{"compound": "amorphous SiO2 with an orthorhombic Hf0.5Zr0.5O2(100) overlayer", "system": "added Al atom (bonded to 4 O at 1.74 to 1.85 Å; 1.3 Å into the orthorhombic Hf0.5Zr0.5O2 from the interface) at an O vacancy with 2 Al in place of Hf and Zr beside it (charge 0; 1.1 Å into the orthorhombic Hf0.5Zr0.5O2 from the interface) in a stack", "method": "r²SCAN ΔSCF on HSE06 geometries", "remark": "atoms' shifts narrowly missed their lab check; one small model of the interface; the alloy is an ordered stand-in", "core-level Al 2p binding energy (from the valence band maximum of orthorhombic Hf0.5Zr0.5O2, calibrated to one measured line) [eV]": 72.07}
{"compound": "aluminum nitride", "system": "Ta replacing Al (Ta_Al), charge -1, spin 3/2, about Cs symmetry, nucleus: N with 4 Al at 1.85 to 1.91 Å, 3.53 Å from the atom with the most spin", "method": "r²SCAN on HSE06 geometries", "remark": "sensitive to the k-mesh", "quadrupole coupling eQVzz/h of ¹⁴N [MHz]": -0.26, "net spin on the atom (in its Voronoi cell) [electrons]": 0.079}
{"compound": "α-quartz germanium oxide", "space_group": "P3121", "system": "Pt in an interstitial position (Pt_i), in the lowest form on its migration path", "method": "HSE", "remark": "a rival form or path lies close; not checked against measurements", "lowest principal value of the elastic dipole (positive if it expands the crystal) (charge 0) [eV]": 2.4, "middle principal value of the elastic dipole (positive if it expands the crystal) (charge 0) [eV]": 4.8, "highest principal value of the elastic dipole (positive if it expands the crystal) (charge 0) [eV]": 10.5}
{"compound": "tungsten disilicide", "space_group": "I4/mmm", "system": "free-standing 1.14 nm thick (110) film, 5 atomic layers, with 5.6 N atoms/nm² adsorbed in an ordered layer on the top face", "method": "RPBE on rescaled r²SCAN geometries", "remark": "not checked against measurements", "adsorption energy per N atom (against ½ N2, negative if bound, without zero-point energy) [eV]": -0.23}
{"compound": "R-3c α-Ga2O3 with 1.56% Sn_Ga (Sn concentration 6.5×10²⁰ cm⁻³)", "system": "periodic array of neutral dopants, at the undoped r2SCAN lattice, no spin-orbit coupling", "method": "LAK on r²SCAN geometries", "remark": "not checked against measurements", "number of free electrons per dopant": 1}
{"compound": "glassy ZnSnO3", "system": "reaction Zn-O + H2O → Zn-OH + H-O of one molecule with one Zn-O bond, at one 1.99 Å bond picked as typical, with the attacked Zn bonded to 4 O, and the leaving O to 4 Zn at angles of 90°, 109° and 113° to the bond, in the product", "method": "r²SCAN+rVV10", "remark": "a learned potential made the glass; other bonds change too; the search may have missed a lower form", "distance from the attacked Zn to the leaving O [Å]": 3.09, "distance from the attacked Zn to the molecule's O [Å]": 2.11, "distance from the molecule's O to the transferred H [Å]": 2.21, "distance from the leaving O to the transferred H [Å]": 0.98}
{"compound": "NiSi2", "space_group": "Fm-3m", "system": "Co migration by the vacancy mechanism, on Ni's site, paired with a vacancy of Ni, rich limits set by the pure elements or spontaneous vacancies, ignoring other compounds", "method": "RPBE on r²SCAN geometries", "remark": "the same calculation in r2SCAN missed its lab check; an upper bound; diffusion in real samples may be far faster", "activation energy of diffusion with equilibrium vacancies (Ni-rich) [eV]": 5.67, "activation energy of diffusion with equilibrium vacancies (Si-rich) [eV]": 4.73}
{"compound": "ferroelectric Pca2_1 HfO2(111) film sandwiched between Ru(0001) electrodes under short-circuit conditions", "system": "6 cation planes thick, hcp Ru strained to fit the film, abrupt single-domain model, polarization counted from cubic fluorite, with 1/2 N added for each outermost cation at its top interface, polarized away from the top interface, at the interface that the polarization points away from", "method": "r²SCAN+rVV10", "remark": "not checked against measurements", "areal density of contacts from the film's N to the electrode's Ru [per nm²]": 13.4, "shortest length of contacts from the film's N to the electrode's Ru [Å]": 1.89, "mean length of contacts from the film's N to the electrode's Ru [Å]": 1.95, "areal density of contacts from the film's O to the electrode's Ru [per nm²]": 8.9, "shortest length of contacts from the film's O to the electrode's Ru [Å]": 2.19, "mean length of contacts from the film's O to the electrode's Ru [Å]": 2.27}
{"compound": "reactant complex (RC) of the oxidative addition IrH(PF3)3(g) + CH3OH(g) → IrH2(CH3O)(PF3)3(g)", "system": "singlet", "method": "PW6B95-D3(BJ)//ωB97X-D3(BJ)", "remark": "not checked against measurements; strong spin-orbit coupling is left out", "enthalpy at 298 K relative to the separated reactants [kJ/mol]": -29.3}
{"compound": "the reaction HCOOH* → HCO* + OH* on Rh(111) precovered with 1.9 (Cp) per nm²", "system": "1.57 nm² cell", "method": "rev-vdW-DF2", "C-O distance in the transition state (breaking bond) [Å]": 1.99, "magnitude of the transition state's imaginary frequency (rigid slab) [cm-1]": 251, "net Bader charge on the adsorbate in the transition state [e]": -0.65, "zero-point correction to the forward barrier [eV]": -0.04}
{"compound": "non-crystalline Ga2O3", "system": "O atom (neighbours Ga at 1.82 Å (which has 4 O), Ga at 1.94 Å (5 O), Ga at 1.98 Å (6 O); 2.28 Å from the defect) at an O vacancy (charge +2; the missing O was bonded to 3 Ga; nearest metals Ga at 2.1 Å, Ga at 2.1 Å, Ga at 2.2 Å, Ga at 3.1 Å and Ga at 3.1 Å), 1 eV broadening, energy scale calibrated to ZnO's measured peak", "method": "r²SCAN with a full core hole", "remark": "such values missed their lab check; a learned potential made the glass", "onset of the O K-edge absorption (where the cross-section reaches 0.25 Mb) [eV]": 532.88, "centroid of the O K-edge absorption (over 528 to 548 eV) [eV]": 538.94, "peak energy of the O K-edge absorption (1st of 3 peaks) [eV]": 534.0, "peak energy of the O K-edge absorption (2nd of 3 peaks) [eV]": 539.8, "peak energy of the O K-edge absorption (3rd of 3 peaks) [eV]": 542.9}
{"compound": "CF2 adsorption complex on clean Ru(10-10)", "system": "coverage 1.09 per nm², intact", "method": "rev-vdW-DF2", "remark": "the same calculation in r2SCAN+rVV10 missed its lab check; at best metastable, as a reacted form is lower in r2SCAN+rVV10", "adsorption energy (negative if bound) [eV]": -2.75}
{"compound": "bare RuAl(110)", "system": "surface Ru atom (bonded to 6 Al and 4 Ru, and to C of the adsorbate; 0.1 Å above the adsorbate-free surface's top heavy atom) beside intact adsorbed NiCp2, coverage 1.00 per nm²", "method": "RPBE ΔSCF on r²SCAN+rVV10 geometries", "remark": "its lab check passed, but had no case like this; partly dissociated, with a bond stretched by over 18%", "core-level Ru 3d5/2 binding-energy shift (relative to the substrate's own line) [eV]": 0.09}
{"compound": "bare a-HfO2", "system": "surface O atom (bonded to H and 2 Hf; 0.5 Å below the adsorbate-free surface's top heavy atom) beside reacted HCl (split into Cl (on Hf) and H (on O)), coverage 0.84 per nm²", "method": "HSE06 ΔSCF on r²SCAN+rVV10 geometries", "remark": "its lab check passed, but had no case like this; one small patch, and a learned potential made the glass; other products may be lower", "core-level O 1s binding energy (from the vacuum level of the adsorbate-free surface, calibrated to one measured line) [eV]": 537.23, "core-level O 1s binding-energy shift (relative to the substrate's own line) [eV]": 1.61}
{"compound": "a layer of atomic F on the Al-terminated γ-TiAl(110) surface", "system": "indices of the four-atom cell, 10.2 F atoms/nm²", "method": "r²SCAN+rVV10 on rescaled rev-vdW-DF2 geometries", "remark": "the same calculation in rev-vdW-DF2 missed its lab check on pure metals; the slab may have a lower magnetic state", "mean adsorption energy per F atom (F taken from gaseous HF minus ½ H2, negative if exothermic) [eV]": -1.87}
{"compound": "gaseous Mn(EtCp)", "system": "name: (ethylcyclopentadienyl)manganese", "method": "binary-encounter-Bethe (BEB) theory on G0W0 levels//ωB97X-D3(BJ)", "remark": "not checked against measurements", "peak total electron-impact ionization cross section [Å²]": 21.7, "electron energy at the peak of the ionization cross section [eV]": 72}